{"formula": "perovskite LaAlO3", "case": "(001) film at 0% biaxial strain, space group C2/c", "xc": "r2SCAN+rVV10", "remark": "not checked against measurements; its symmetry isn't settled", "average La–ligand bond length [Å]": 2.650, "minimum first-shell bond length R_min of La [Å]": 2.524, "effective coordination number of La": 11.4, "maximum La displacement from the ideal position [Å]": 0.00, "average Al–ligand bond length [Å]": 1.896, "minimum first-shell bond length R_min of Al [Å]": 1.896}
{"formula": "4H phase of LaErO3", "case": "stress-free, space group P1", "xc": "r2SCAN+rVV10", "remark": "not checked against measurements; the 4H hexagonal cell is probably only metastable; the 4H hexagonal cell is partly reconstructed; the 4H hexagonal cell's phonons weren't tested", "average La–ligand bond length [Å]": 2.442, "effective coordination number of La": 6, "average Er–ligand bond length [Å]": 2.239, "effective coordination number of Er": 5.6}